Calculated properties

formula	case	theory	remark	result
amorphous GeO (atomic ratio Ge:O = 33.3:66.7)	interstitial H atom, mean over sites	HSE06	this method missed its lab check; a learned potential made the glass; often inside a band	vertical trap level above the valence band edge for q = 0 → -1 5.49 eV; energy separation from the vertical 0 → -1 level up to the conduction band edge -0.30 eV
amorphous Ge–Te–Se (18 at.% Ge, 12 at.% Te and 70 at.% Se)	-	r2SCAN+rVV10	a learned potential made the glass	constant-volume specific heat (harmonic approximation, 100 K) 0.210 J/g·K; constant-volume specific heat (harmonic approximation, 150 K) 0.248 J/g·K; constant-volume specific heat (harmonic approximation, 200 K) 0.267 J/g·K; constant-volume specific heat (harmonic approximation, 250 K) 0.277 J/g·K; constant-volume specific heat (harmonic approximation, 300 K) 0.283 J/g·K; constant-volume specific heat (harmonic approximation, 400 K) 0.290 J/g·K